Calculated properties

rev-vdW-DF2 predicts that the reaction CHCHCH* → CHCCH* + H* on Si-terminated hexagonal MoSi2(10-11) (remark: this method missed its lab check) has an activation barrier relative to the adsorbed reactant of 1.26 eV.
rev-vdW-DF2 predicts that the conversion of adsorbed CH$_{3}$C to adsorbed CH$_{3}$ plus an adsorbed C atom on the (131) surface of C54-type TiSi$_{2}$ (Si/Ti-terminated, a < b < c) (remark: this method missed its lab check; the surface itself rearranges) has an activation barrier relative to the adsorbed reactant of 1.44 eV.
r²SCAN+rVV10//rev-vdW-DF2 predicts that the reaction Mo(N(CH3)2)4(NH2)* → Mo(HN(CH3)2)(N(CH3)2)3(NH)* on Mo/N-terminated β-Mo2N(001) (remark: the same calculation in rev-vdW-DF2 missed its lab check; may include the slab's own magnetism) has an activation barrier relative to the adsorbed reactant of 1.22 eV.
r²SCAN+rVV10//rev-vdW-DF2 predicts that the reaction MoH(CO)3* → Mo(CO)3* + H* on Mo(110) (remark: the same calculation in rev-vdW-DF2 missed its lab check) has an activation barrier relative to the adsorbed reactant of 0.30 eV.
optB88-vdW//rev-vdW-DF2 gives the reaction CO* → C* + O* on Al-terminated θ-CuAl2(001) (remark: the same calculation in rev-vdW-DF2 missed its lab check) an activation barrier relative to the adsorbed reactant of 0.37 eV and an energy of the activated complex relative to the reactant in the gas phase of -0.50 eV.
RPBE//rev-vdW-DF2 predicts that the elementary step CH$_{3}$C(CH$_{2}$)N* + * → CH$_{3}$CN* + CH$_{2}$* on Cu(111) has an activation barrier relative to the adsorbed reactant of 1.43 eV.
r²SCAN+rVV10//rev-vdW-DF2 predicts that the reaction chain-C6* → CCCC* + C2* on Si-terminated MnP-type RhSi(011) (axes b < a < c) (chain-C6: a chain of bare carbon atoms) (remark: the same calculation in rev-vdW-DF2 missed its lab check) has an activation barrier relative to the adsorbed reactant of 1.90 eV.
r²SCAN+rVV10//rev-vdW-DF2 predicts that RuO(C$_{2}$H$_{5}$)F$_{3}$* dissociation to RuO(C$_{2}$H$_{4}$)F$_{3}$* + H* at the (0001) surface of ruthenium (remark: the same calculation in rev-vdW-DF2 missed its lab check) has an activation barrier relative to the adsorbed reactant of 0.80 eV.
rev-vdW-DF2 gives the reaction SiH2F2* → SiH2F* + F* on Si-terminated PtSi(011) (axes b < a < c) (remark: this method missed its lab check) an activation barrier relative to the adsorbed reactant of 0.66 eV and an energy of the activated complex relative to the reactant in the gas phase of 0.42 eV.
r²SCAN+rVV10//rev-vdW-DF2 gives the decomposition of adsorbed Co(CH$_{2}$CHCH$_{2}$)(CO) to adsorbed Co(CO) and CH$_{2}$CHCH$_{2}$ over Co/Si-terminated CoSi(100) with 12.8 preadsorbed silicon atoms per square nanometer (supercell area of 1.17 nm²) (remark: the same calculation in rev-vdW-DF2 missed its lab check on clean surfaces' barriers; the surface itself rearranges; the layer rearranges into a higher form than its reference, and a lower one may exist; the slab's lower magnetic state isn't used) an activation barrier relative to the adsorbed reactant of 1.15 eV and an activation energy of the reverse reaction from the separately adsorbed products of 2.00 eV.
r²SCAN+rVV10//rev-vdW-DF2 predicts that the reaction cyclo[CH(O)CHCHCHCH]* → CHCHCHCHCHO* on Co(0001) (remark: the same calculation in rev-vdW-DF2 missed its lab check) has an activation barrier relative to the adsorbed reactant of 0.67 eV.
optB88-vdW//rev-vdW-DF2 gives the reaction Ni(tmeda)Cl* → NiCl* + tmeda* on Si-terminated NiSi2(111) (tmeda: tetramethylethylenediamine) (remark: the same calculation in rev-vdW-DF2 missed its lab check; the barrier may be far too high, as the path may not begin at the reactant's lowest pose) an activation barrier relative to the adsorbed reactant of 0.74 eV.
r²SCAN+rVV10//rev-vdW-DF2 gives the reaction Ru(tmm)(CO)* → Ru(tmm)* + CO* on Al-terminated RuAl(100) (tmm: trimethylenemethane) (remark: the same calculation in rev-vdW-DF2 missed its lab check) an activation barrier relative to the adsorbed reactant of 1.55 eV.
r²SCAN+rVV10//rev-vdW-DF2 gives the reaction AlH3(N(CH3)3)* → AlH3* + N(CH3)3* on Al/Sc-terminated Al3Sc(111) precovered with 10.3 Sc per nm² (supercell area of 1.16 nm²) (remark: the same calculation in rev-vdW-DF2 missed its lab check on clean surfaces' barriers; may include the slab's own magnetism; it may split as it lands; further bonds break past the saddle) an activation barrier relative to the adsorbed reactant of 0.60 eV.
optB88-vdW//rev-vdW-DF2 gives the elementary step CHCC(O)CHCCC* + * → CHCC(O)CHC* + C2* on Ir(211) (remark: the same calculation in rev-vdW-DF2 missed its lab check) an activation barrier relative to the adsorbed reactant of 1.20 eV.
rev-vdW-DF2 gives CH$_{2}$OH(ads) → HCHO(ads) + H(ads) on CoAl(110) with mixed Al/Co termination (remark: this method missed its lab check) an activation barrier relative to the adsorbed reactant of 0.66 eV.
optB88-vdW//rev-vdW-DF2 predicts that CCHCH$_{2}$CCCH$_{2}$CHC* dissociation to CCHCH$_{2}$CCCHCHC* + H* at the (211) surface of rhodium (remark: the same calculation in rev-vdW-DF2 missed its lab check) has an activation barrier relative to the adsorbed reactant of 0.63 eV.
r²SCAN+rVV10//rev-vdW-DF2 gives CH$_{2}$N* dissociation to CH$_{2}$* + N* at the (111) surface of nickel (remark: the same calculation in rev-vdW-DF2 missed its lab check) an activation barrier relative to the adsorbed reactant of 1.57 eV.
rev-vdW-DF2 gives the reaction Ta(NH2)F3* → Ta(HF)(NH)F2* on N-terminated ε-TaN(10-11) (remark: this method missed its lab check) an activation barrier relative to the adsorbed reactant of 2.05 eV.
r²SCAN+rVV10//rev-vdW-DF2 predicts that dissociation of adsorbed SiN(CH$_{3}$)$_{2}$ into adsorbed N(CH$_{3}$)$_{2}$ and an adsorbed Si atom on Si-terminated TaSi$_{2}$(10$\bar{1}$2) (remark: the same calculation in rev-vdW-DF2 missed its lab check) has an activation barrier relative to the adsorbed reactant of 0.91 eV.
optB88-vdW//rev-vdW-DF2 predicts that the reaction AlH(acac)* → Al(acac)* + H* on Al/Ni-terminated NiAl(110) (acac: acetylacetonate) (remark: the same calculation in rev-vdW-DF2 missed its lab check) has an activation barrier relative to the adsorbed reactant of 0.16 eV.
RPBE//rev-vdW-DF2 predicts that the elementary step cyclo[CH(SiH)CHCHCHCH]* → cyclo[CH(Si)CHCHCHCH]* + H* on ScSi(010) (Sc/Si termination, lattice parameters c < a < b) (remark: the program warned about an electronic state) has an activation barrier relative to the adsorbed reactant of 0.44 eV.
RPBE//rev-vdW-DF2 gives the reaction CHOH* → CH* + OH* on Si/Ti-terminated Ti5Si3(0001) (remark: its magnetic state may differ from rev-vdW-DF2's; the program warned about an electronic state) an activation barrier relative to the adsorbed reactant of 0.11 eV.
r²SCAN+rVV10//rev-vdW-DF2 predicts that SiHI$_{2}$(ads) → SiHI(ads) + I(ads) on NiSi(111) with mixed Ni/Si termination (remark: the same calculation in rev-vdW-DF2 missed its lab check) has an activation barrier relative to the adsorbed reactant of 0.08 eV.